DFT results

crystal  symmetry  case  method  remark  result
CH₂CHCH(ads) on NiAl(110) with Al/Ni termination  -  -  optB88-vdW//rev-vdW-DF2  the same calculation in rev-vdW-DF2 missed its lab check  formation energy relative to CH₄(g) and H₂(g) 3.39 eV
bare Si(001)-2×1 surface  -  reaction C2H4(g) → C2H4* (addition to dangling bonds; one C atom bonds to each site) at neighbouring atoms of two dimers in one row (bare Ge and bare Ge), lateral cell area of 2.36 nm²  transition-state theory on r2SCAN+rVV10  this method missed its lab check on barriers; a state with two lone dangling bonds may have a lower, spin-polarized form  log10(rate/s⁻¹) per free site from the gas at 1 Torr, 400 °C 4.7; log10(rate/s⁻¹) per free site from the gas at 1 Torr, 600 °C 4.1; log10(rate/s⁻¹) per free site from the gas at 1 Torr, 800 °C 3.8; log10(rate/s⁻¹) per free site from the gas at 1 Torr, 1000 °C 3.6; log10[k(400 °C)/s⁻¹], starting from the adsorbed state 10.7; log10[k(600 °C)/s⁻¹], starting from the adsorbed state 11.1
monoclinic HfO2  P21/c  interstitial Co, charge +2, spin 1/2, about Ci symmetry, nucleus: O with 4 Hf at 2.16 to 2.27 Å, 2.61 Å from the atom with the most spin, mean of 2 alike  r2SCAN on HSE06 geometries  in a test radical the isotropic part was over 25% off the all-electron value  isotropic part of the ¹⁷O hyperfine tensor -19.0 MHz; anisotropic ¹⁷O hyperfine coupling constant b (A∥ = a + 2b) -5.07 MHz
amorphous mixed oxide of indium, gallium and zinc in the atomic proportions 1:1:4  -  O atom (bonded to 1 In, 1 Ga and 1 Zn at 1.86 to 2.06 Å), defect-free, melt-quenched sample 1  LAK on r2SCAN geometries  such values missed their lab check; a learned potential made the glass  C_Q (e²qQ/h) of ¹⁷O 5.00 MHz
Si + Rh system (two neutral atoms in free space)  -  lowest electronic state identified  scalar-relativistic r2SCAN  -  energy difference ΔE between the second-lowest and lowest electronic configurations found at a separation of 1.8 Å 0.95 eV; energy difference ΔE between the second-lowest and lowest electronic configurations found at a separation of 2 Å 0.55 eV
gas-phase dissociative ionization e⁻ + Mo(PMe3)2 → Mo(PMe3) + PMe3⁺ + 2 e⁻  -  -  r2SCAN-D4//ωB97X-D3(BJ)  not checked against measurements; a ground state's spin is unsure  thermodynamic threshold (T = 0 K) 8.23 eV
non-crystalline InGaZnO₄ formed by cooling at 3 kelvin per picosecond  -  O atom (bonded to 1 In and 2 Ga; 2.55 Å from the defect) at an O vacancy holding two H (charge 0; as two H on metals; the missing O was bonded to 2 In, 1 Ga and 1 Zn; nearest metals Ga at 1.7 Å, Zn at 2.0 Å, In at 2.2 Å, In at 2.6 Å and Zn at 3.3 Å)  LAK on r2SCAN geometries  such values missed their lab check; a learned potential made the glass  C_Q (e²qQ/h) of ¹⁷O 4.19 MHz
the reaction C2H2* → CHC* + H* on Pt(111)  -  -  rev-vdW-DF2  not checked against measurements  ΔE_rxn (species adsorbed separately) 0.66 eV
the gas-phase dissociative ionization e⁻ + IrHF → IrF⁺ + H + 2 e⁻  -  -  CCSD(T)//ωB97X-D3(BJ)  not checked against measurements; a ground state's spin is unsure  thermodynamic threshold (T = 0 K) 12.31 eV
clean Ru(0001) surface  -  (1-ethyl-1,4-cyclohexadiene)(ethylbenzene)ruthenium adsorbed on a full inhibitor layer of aniline (bound by aniline → C6H6N* + ½ H2; 1.9 per nm²), cell footprint 1.57 nm², gas pressure set to 10 Pa  transition-state theory on optB88-vdW//r2SCAN+rVV10  not checked against measurements; with estimated vibrations  log10 of the equilibrium fractional coverage by the intact molecule at 250 °C, ignoring reactions -4.0
single Co adatom on 4H-SiC(0001), with one H on each top Si atom  -  -  r2SCAN+rVV10  this method missed its lab check on barriers  Ea for hopping along the fast-diffusion direction 0.736 eV
Mo(110), with half a layer of O in threefold hollows (2×1)  -  reaction MeOH → OMe* + H* (dissociative adsorption), 1.12 nm² cell  transition-state theory on r2SCAN+rVV10  this method missed its lab check on barriers  log10[k(100 °C)/s⁻¹], starting from the adsorbed state 10.1; log10[k(200 °C)/s⁻¹], starting from the adsorbed state 10.7; log10[k(300 °C)/s⁻¹], starting from the adsorbed state 11.1; log10[k(400 °C)/s⁻¹], starting from the adsorbed state 11.4
oxygen vacancy near the a-HfO₂/a-Al₂O₃ interface  -  at a depth of 0.5 Å in amorphous Al₂O₃ from interface 2, with 2 Al and 1 Hf nearest neighbors  TASK  one site in one model; the same calculation in HSE06 missed its lab check  effective electron correlation energy, U_eff, of the defect in charge state 0 2.00 eV; effective electron correlation energy, U_eff, of the defect in charge state -1 -0.09 eV
InGaZnO₄ in the R3m structure with 11.1% Ta occupancy of the In positions (dopant density 1.4×10²¹ cm⁻³)  -  crystalline, Ga and Zn in distinct layers, ordered neutral dopants, lattice constants fixed at pristine r2SCAN values, SOC neglected  LAK on r2SCAN geometries  not checked against measurements; its carriers are neither clearly free nor bound  scattering potential of the dopant for conduction electrons (product of cell volume and r.m.s. matrix element, wave vector change 0.73 Å⁻¹, 1.51 eV from the band edge) 30 eV Å³
aqueous [Ti(C5H8NO2)(OH)3(H2O)]  -  octahedral, singlet, ligand bound by 1 amine N and 1 carboxyl O; ligand, in any protonation state: L-prolinate  ωB97M-V/SMD//B3LYP-D4 with 12 explicit outer waters  -  total charge on the outer waters from IAO population analysis -0.05 e
intermetallic Ni₂Al₃  P3̄m1, No. 164  migration of a lattice Al atom into a neighboring V_Al site, initial site Al 1a, final site Al 2d, hop distance 2.88 Å, jump vector [0.33, 0.67, -0.35] in crystal coordinates  PBEsol + a wind-force scattering model  the same calculation in r2SCAN missed its lab check; its sign is often wrong in transition metals  electron-wind coefficient K = Z*_wind ρ for current along the jump (negative for a push along the electron flow) -83 μΩ cm
H₂PO₄⁻-mediated hydrolysis of the Si–O linkage in the SiO₂ model compound Si(OH)₃-OSiH₃ under aqueous conditions  -  3 additional explicit water molecules, 1 M etchant, associative mechanism  LC-ωPBE-D3(BJ)/SMD//B3LYP-D4  this method missed its lab check; the change with temperature is unreliable  decadic logarithm of the Eyring–Polanyi rate per bond in s⁻¹ at 80 °C with etchant at 1 mol dm⁻³ 3.5; decadic logarithm of the Eyring–Polanyi rate per bond in s⁻¹ at 160 °C with etchant at 1 mol dm⁻³ 3.3
layered hexagonal polymorph of Al₀.₇₅Sc₀.₂₅N (kept unbuckled) containing 2.08% zinc in its cation sublattice and 2.08% oxygen in its anion sublattice  -  no applied stress, one SQS realization with cell contents Al₃₅Sc₁₂ZnN₄₇O  HSE06 on r2SCAN+rVV10 geometries  not checked against measurements  valence band edge relative to the wurtzite VBM, with levels aligned at the anions 1.19 eV; conduction band edge position relative to the wurtzite conduction band edge, aligned at the anions -0.43 eV
gaseous tris(dimethylamido)(isopropyl)tin (Sn(iPr)(NMe2)3)  -  N atom (bonded to 2 C and Sn; one of 3 alike), isolated-molecule calculation  r2SCAN on r2SCAN+rVV10 geometries  -  Q_Bader of N (ground state) -1.28 e; Bader charge on N in the core-hole state, including the charge of the hole -1.19 e
free-standing rutile (P42/mnm) TiO₂(100) slab with 6 cation layers  -  double-sided adsorption, 1 H₂O per side per (2×2) cell of 54 Å²  r2SCAN+rVV10  this method missed its lab check  surface formation energy (mean of both faces, relative to the crystal and free H2O at 0 K) 0.8 J/m2; energy of adsorption on the initially bare film, per H₂O (negative when energetically favoured) -1.317 eV
Sr-substituted polar orthorhombic HfO₂ with Sr on 3.12% of cation sites and 1.56% of the O sites vacant to compensate it  -  film orientation (001), biaxial strain -3%, one Hf₃₁SrO₆₃ SQS, switching path: uniform, via Pbcm, oxygen through the cation planes  GGA-PBEsol  the same calculation in r2SCAN+rVV10 missed its lab check; real films switch at far lower fields  intrinsic coercive field from the maximum slope of the switching path, forward 21.9 MV/cm; intrinsic Ec from the steepest slope of the path (backward) 19.6 MV/cm
Rh(CH₃)Cl₂* → RhCl₂* + CH₃* on Rh(111)  -  -  RPBE//rev-vdW-DF2  this method puts whole depositions too far uphill  ΔE_rxn (species adsorbed separately) 0.02 eV
amorphous mixed oxide of indium, gallium and zinc in the atomic proportions 2:3:1  -  O atom (bonded to 2 Ga and 1 Zn; 3.32 Å from the defect) at an O vacancy (charge 0; the missing O was bonded to 1 In and 2 Ga; nearest metals In at 1.4 Å, Ga at 2.0 Å, Ga at 2.5 Å, Zn at 3.5 Å and Ga at 3.5 Å)  LAK on r2SCAN geometries  such values missed their lab check; a learned potential made the glass  C_Q (e²qQ/h) of ¹⁷O 5.15 MHz
F + Br system (two neutral atoms in free space)  -  most stable electronic state found, E = 0 for the dissociated atoms  scalar-relativistic PBE0  not checked against measurements  interaction energy at a separation of 1 Å 40.60 eV; interaction energy at a separation of 1.1 Å 21.73 eV; interaction energy at a separation of 1.2 Å 10.75 eV; interaction energy at a separation of 1.3 Å 4.388 eV; interaction energy at a separation of 1.4 Å 0.756 eV; interaction energy at a separation of 1.5 Å -1.236 eV